Ti6SeS5 (space group P-6m2, no. 187) | PW91 | density of states within about 0.4 eV of the Fermi energy 0.569 states/eV per atom
Pt5Pd3Si8 (space group Pm, no. 6) | LAK | density of states within about 0.4 eV of the Fermi energy 0.233 states/eV per atom
ordered Pt2Ge0.75Si0.25 (space group Pmm2, no. 25) | DFT (PBEsol) | density of states within about 0.4 eV of the Fermi energy 0.437 states/eV per atom
HfMoN2 (space group P3m1) | SCAN | density of states within about 0.4 eV of the Fermi energy 0.348 states/eV per atom
Fe2HfSi2 (space group Pbcm), -3% biaxial strain in the (100) plane | DFT (PBE) | density of states within about 0.4 eV of the Fermi energy 0.622 states/eV per atom | spin polarization ratio near the Fermi energy -4.57 % | maximum local spin moment 1.098 μ_B | average in-plane stress (tensile positive) -13.94 GPa
ZrVN2 (space group Pmmm, no. 47) | DFT (PBE) | density of states within about 0.4 eV of the Fermi energy 0.371 states/eV per atom | maximum local spin moment 1.761 μ_B
Ta2NbMoSe8 (space group P3m1) | r2SCAN meta-GGA (remark: doubtful) | density of states within about 0.4 eV of the Fermi energy 0.496 states/eV per atom
MnFe2Ni9 (space group P4/mmm, no. 123), +3% biaxial strain in the (110) plane | DFT (PBEsol) | density of states within about 0.4 eV of the Fermi energy 0.826 states/eV per atom | spin polarization ratio near the Fermi energy -39.89 % | maximum local spin moment 3.188 μ_B | E_strain 24.03 meV per atom | average in-plane stress (tensile positive) 11.95 GPa